DFT results

Task: estimate the r²SCAN result for the (001) surface of ZrVN (space group P4/nmm).
Answer: adsorption energy of intact CO2 (r²SCAN) -0.88 eV

Task: estimate the r²SCAN result for the (104) surface of Au4Cu3Pd (space group P4/mmm, tetragonal).
Answer: adsorption energy of intact CO2 (r²SCAN) -0.13 eV

Q: What does r²SCAN give for the (103) surface of BaCu2In5 (space group Immm, orthorhombic)?
A: The adsorption energy of intact CO2 (r²SCAN) is -0.28 eV.

Task: estimate the r²SCAN result for the (001) surface of C11b Si2W.
Answer: adsorption energy of intact CO2 (r²SCAN) -0.99 eV

Task: estimate the r²SCAN result for the (100) surface of As4SiSnZn2 (space group I-4, tetragonal).
Answer: adsorption energy of intact CO2 (r²SCAN) -0.19 eV

Q: What does r²SCAN give for the (100) surface of As12Rh4Sr (space group Im-3, cubic)?
A: The adsorption energy of intact CO2 (r²SCAN) is -0.42 eV.

Q: What does r²SCAN give for the (010) surface of Cu2SiTeSe2 (space group Imm2)?
A: The adsorption energy of intact CO2 (r²SCAN) is -0.14 eV.